DFT results

Compound	Case	Method	Remark	Core-level Si 2p3/2 binding energy (from the vacuum level of the adsorbate-free surface, calibrated to one measured line) [eV]	Core-level Si 2p3/2 binding-energy shift (relative to the substrate's own line) [eV]
clean Si(100)-p(2×2) with buckled dimers	surface Si atom (bonded to H and 3 Si; 0.2 Å below the adsorbate-free surface's top heavy atom) beside reacted SiH2(NHtBu)2 (split into C8H21N2Si (on Si) and H (on Si)), coverage 0.42 per nm²	HSE06 ΔSCF on r²SCAN+rVV10 geometries	its lab check passed, but had no case like this; other products may be lower	104.12	-0.17
clean β-Si3N4(10-10) surface	surface Si atom (bonded to 3 N, and to C of the adsorbate; 0.3 Å above the adsorbate-free surface's top heavy atom) beside reacted aniline (split into C6H6N (on Si) and H (on N)), coverage 0.76 per nm²	PBEsol ΔSCF on r²SCAN+rVV10 geometries	its lab check passed, but had no case like this; other products may be lower	107.78	0.50